- BaCaPd in Pmma: r2SCAN+rVV10 Ba 5p orbital occupancy per atom 6.0, barycentre of the filled part of the Ba 5p band referenced to the Fermi energy -14.44 eV, Pd 4d orbital occupancy per atom 9.7, barycentre of the filled part of the Pd 4d band referenced to the Fermi energy -2.75 eV
- YMn4B4 in P2/c: r2SCAN Y 4d orbital occupancy per atom 2.0, barycentre of the filled part of the Y 4d band referenced to the Fermi energy -3.11 eV, Mn 3d orbital occupancy per atom 5.8, barycentre of the filled part of the Mn 3d band referenced to the Fermi energy -2.37 eV, B 2p orbital occupancy per atom 2.7, barycentre of the filled part of the B 2p band referenced to the Fermi energy -3.82 eV